G0W0@r²SCAN run on Ca2BiSbO6 in P21/c, monoclinic finished: bandgap calculated with G0W0 = 4.05 eV